First-principles data

Calculations on a freestanding sheet of Mo$_{4}$SeS$_{5}$Te$_{2}$ with LDA yield an energy of mixing from Mo2S3Te and Mo2Se3Te as such sheets of 2.864 meV/atom.
With HSE06, we obtain for a freestanding sheet of Mo$_{4}$Se$_{5}$STe$_{2}$ (remark: doubtful: it includes the strain energy of another functional's geometry) an energy of mixing from Mo2S3Te and Mo2Se3Te as such sheets of 1.545 meV/atom.